First-principles data

| Compound | Symmetry | Case | Method | Remark | Result |
|---|---|---|---|---|---|
| Cd$_4$S$_3$Se | Amm2, orthorhombic | +1.5% uniaxial deformation along [010] | AM05 | - | strain energy 0.853 meV atom⁻¹; tension-positive uniaxial stress 0.697 GPa |
| Ti$_2$SrBaO$_6$ | I4mm, tetragonal | -1% isotropic strain within the (100) plane | rigid-ion Morse (force field) | doubtful | strain energy 2.797 meV atom⁻¹; average in-plane stress (tensile positive) -3.643 GPa |
| Zn$_2$Cd$_2$S$_3$Se | P3m1, trigonal | +0.5% isotropic strain within the (0001) plane | PBEsol | - | strain energy 0.384 meV atom⁻¹; average in-plane stress (tensile positive) 0.542 GPa |
| Ni$_3$CoSi$_8$ | P4/mmm, tetragonal | +2% isotropic strain within the (001) plane | PET-OMAD-S (machine-learned potential) | - | strain energy 6.796 meV atom⁻¹; average in-plane stress (tensile positive) 4.159 GPa |
| HfPtSi | F-43m | +3% uniaxial strain along [001] | LAK | - | strain energy 7.470 meV atom⁻¹; tension-positive uniaxial stress 4.218 GPa |
| NbRuO$_4$ | Cmmm, orthorhombic | +2.4% equibiaxial strain in (100), other strain components zero | MACE-MPA-0 (machine-learned potential) | - | strain energy 19.62 meV atom⁻¹; average in-plane stress (tensile positive) 10.78 GPa |
| AlGaAs$_2$ | P3m1, trigonal | +2% isotropic strain within the (0001) plane | GFN1-xTB (tight binding) | - | strain energy 7.218 meV atom⁻¹; average in-plane stress (tensile positive) 2.417 GPa |
| GeSiN$_2$O | Cm, monoclinic | +3% strain along [010], no Poisson relaxation | PBE | doubtful | strain energy 8.184 meV atom⁻¹ |